First-principles data

a free-standing Hf₀.₅Zr₀.₅O₂ slab (parent phase: antipolar orthorhombic Pbca, orientation: (001), cation layers: 6) (Miller indices referred to a 10.0 × 5.2 × 5.1 Å cell, alternating Hf and Zr planes, under +3% biaxial strain, clean surfaces) was studied in PBEsol on r2SCAN+rVV10 geometries (remark: not checked against measurements; it may have no barrier to the lower form; only metastable), where its surface energy per unit area (mean of both faces, relative to the equally strained crystal) equals 1.53 J/m2, its E − E_bulk(monoclinic P21/c, unstrained) equals 575.9 meV per cation and its unsigned vacuum potential jump ΔV_vac between opposite faces equals 0.14 eV.
a vacuum-separated ZrO₂ (010) slab containing 8 cation planes and constructed from the nonpolar orthorhombic structure (space group Pbcn) (clean slab, indexed to a 5.0 × 5.6 × 5.2 Å bulk cell) was studied in one-shot HSE06 on r2SCAN+rVV10 orbitals and geometries (remark: not checked against measurements; the Pbcn crystal isn't quite a minimum; it may have no barrier to the lower form; only metastable), where its surface energy per unit area (mean of both faces) equals 2.43 J/m2 and its E_rel (reference: bulk monoclinic P21/c) equals 602.1 meV per cation.